First-principles data

ordered W₀.₅Mo₀.₅Te₂ in #8
functional: GLLB-SC
calculated min. direct gap: 1.422 eV

ordered HgSe₀.₄Te₀.₆ in #5, -3% biaxial strain in the (001) plane
functional: DFT-PBE
volume per atom: 33.5 Å^3/atom

NbHfTe₄ in #10
functional: rev-vdW-DF2
calculated electronic band gap: 0.00 eV

ordered LiTa₀.₅Nb₀.₅O₃ in #146, +1.6% biaxial strain in the (0001) plane
functional: PBEsol0
calculated electronic band gap: 5.67 eV